Computed values

At the r²SCAN level, Cu27Pb2Sn24Sb4 [C2/m] shows a magnetization M of 0.00 μ_B/atom. According to r²SCAN, rhombohedral LaInN<sub>2</sub> [R-3m] has a magnetization M of 0.00 μ_B/atom. According to r2SCAN+rVV10, Sr5Nb2O10 [Pc] has a magnetization M of 0.00 μ_B/atom. According to r²SCAN, orthorhombic Co<sub>2</sub>Ni<sub>3</sub>Be<sub>4</sub>Si<sub>2</sub> [Immm] has a magnetization M of 0.00 μ_B/atom. According to r²SCAN, monoclinic K<sub>3</sub>InS<sub>3</sub> [C2/m] has a magnetization M of 0.00 μ_B/atom. At the r2SCAN+rVV10 level, rhombohedral Nb<sub>4</sub>C<sub>3</sub>Sb<sub>2</sub> [R-3m] shows a magnetization M of 0.00 μ_B/atom. At the r²SCAN level, monoclinic NaCuHgHfO<sub>4</sub> [P2/c] shows a magnetization M of 0.00 μ_B/atom. According to r²SCAN, triclinic LiYZr<sub>11</sub>O<sub>23</sub> [P1] has a magnetization M of 0.00 μ_B/atom. According to HSE, orthorhombic LaCoO<sub>3</sub> [Pnma] has a magnetization M of 0.00 μ_B/atom. In experiments on LaCoO3 (perovskite, pseudocubic), the saturation moment per atom is 0.7 μB (10 K, per Co, at 25 kOe in plane; epitaxial film, tensile-strained on SrTiO3/Si(100), SQUID magnetometry). According to r²SCAN, tetragonal EuCo<sub>2</sub>P<sub>2</sub> [I4/mmm] (remark: the magnetic order is undecided) has a magnetization M of 1.63 μ_B/atom. At the r²SCAN level, hexagonal Sc<sub>2</sub>Ru<sub>3</sub>Si [P6<sub>3</sub>/mmc] (remark: the magnetic order is undecided) shows a magnetization M of 0.30 μ_B/atom. According to r2SCAN+rVV10, triclinic HgIn<sub>6</sub>Te<sub>4</sub> [P-1] has a magnetization M of 0.00 μ_B/atom. According to r²SCAN, tetragonal Li<sub>4</sub>Be<sub>3</sub>ZnSb<sub>4</sub> [I-42m] has a magnetization M of 0.00 μ_B/atom. At the r²SCAN level, TiV2W4Tl [I4/mmm] shows a magnetization M of 0.00 μ_B/atom. According to r²SCAN, tetragonal TaW<sub>2</sub>Pd [P4/nmm] has a magnetization M of 0.00 μ_B/atom. According to GGA-PBEsol, Rb15Ag8Tb8CuCl48 [R3] (remark: 4f moments left out) has a magnetization M of 0.00 μ_B/atom. At the r²SCAN level, monoclinic LiMg<sub>4</sub>RhF<sub>12</sub> [P2<sub>1</sub>] shows a magnetization M of 0.00 μ_B/atom. At the HSE level, orthorhombic As<sub>2</sub>O<sub>5</sub> [Pnna] shows a magnetization M of 0.00 μ_B/atom. At the r2SCAN+rVV10 level, monoclinic In<sub>7</sub>GaS<sub>8</sub> [Pm] shows a magnetization M of 0.00 μ_B/atom. At the r²SCAN level, tetragonal WNi<sub>6</sub>Ge [P4/mmm] shows a magnetization M of 0.00 μ_B/atom. According to r2SCAN+rVV10, trigonal Ti<sub>17</sub>N<sub>18</sub> [P3m1] has a magnetization M of 0.00 μ_B/atom. According to r2SCAN+rVV10, trigonal BaAc<sub>2</sub>SbTe<sub>2</sub> [P-3m1] has a magnetization M of 0.00 μ_B/atom. At the r²SCAN level, orthorhombic Ti<sub>4</sub>WC<sub>4</sub>N [Cmcm] shows a magnetization M of 0.00 μ_B/atom. According to r²SCAN, rhombohedral Y<sub>3</sub>Hf<sub>4</sub>N<sub>8</sub> [R-3m] has a magnetization M of 0.00 μ_B/atom.